With r2SCAN, we obtain for a Zn atom (bonded to 5 O at 1.97 to 2.12 Å) in InGaZnO₄ (amorphous, quench rate = 270 K/ps) (quenched structure 6, no defects) (remark: such values missed their lab check; a learned potential made the glass; the sign means little, as η is near 1) a quadrupole coupling C_Q of ⁶⁷Zn of -6.1 MHz and a field-gradient asymmetry η of 0.96.
With r2SCAN, we obtain for a Zn atom (bonded to 5 O; 3.44 Å from the defect) at an O vacancy holding one H (charge -1; as H on metal; the missing O was bonded to 3 In and 1 Zn; nearest metals Zn at 1.8 Å, In at 1.8 Å, In at 2.2 Å, Zn at 2.9 Å and In at 3.2 Å) in a-InZnO (In:Zn = 2:1) (remark: such values missed their lab check; a learned potential made the glass; it may ionize in a larger cell; metals trap two of the electrons, and in HSE06 such forms are almost never as stable as charge +1) a quadrupole coupling C_Q of ⁶⁷Zn of 14.3 MHz and a field-gradient asymmetry η of 0.88.
With r2SCAN, we obtain for a Zn atom (bonded to 4 O at 1.97 to 2.03 Å) in amorphous Ga-Zn oxide (Ga:Zn = 1:1) (defect-free, quenched sample 2) (remark: such values missed their lab check; a learned potential made the glass) a quadrupole coupling C_Q of ⁶⁷Zn of 10.7 MHz and a field-gradient asymmetry η of 0.21.
With LAK on r2SCAN geometries, we obtain for a Zn atom (bonded to 4 O; 2.50 Å from the defect) at interstitial H (charge -1; as a hydroxyl; nearest metals Ga at 2.4 Å, Zn at 2.5 Å, Zn at 2.5 Å, Zn at 2.6 Å and Zn at 3.0 Å) in a-GaZnO (Ga:Zn = 1:2) (remark: such values missed their lab check; a learned potential made the glass; it may ionize in a larger cell; metals trap two of the electrons, and in HSE06 such forms are almost never as stable as charge +1) a quadrupole coupling C_Q of ⁶⁷Zn of 20.2 MHz.